bare α-Al2O3(0001), N atom (in C4H12NSi; bonded to 2 C and Si, and to Al of the surface) of reacted SiH3(NEt2) (split into C4H12NSi (on Al and O) and H (on Al)), coverage 0.73 per nm² by r²SCAN+rVV10 (remark: other products may be lower) → bond distance R(N–C) 1.50 Å, bond distance R(N–Si) 1.86 Å, bond length between adsorbate N and surface Al 1.94 Å, height relative to the topmost heavy atom of the surface before adsorption 2.1 Å